Within TASK on r2SCAN geometries, AlN (P63mc) with Ge on 2.78% of the Al sites (1.3×10²¹ cm⁻³) (periodic array of neutral dopants, at the undoped r2SCAN lattice, no spin-orbit coupling) (remark: not checked against measurements) is found to have a calculated mean energy of the minority-spin Ge s level in the gap (above the valence band edge) of 5.29 eV, a calculated bottom of the minority-spin Ge s level in the gap (above the valence band edge) of 5.04 eV, a calculated top of the minority-spin Ge s level in the gap (above the valence band edge) of 5.40 eV, a filling of the minority-spin Ge s level in the gap of 0.0 % and a share on Ge of the minority-spin Ge s level in the gap of 36 %.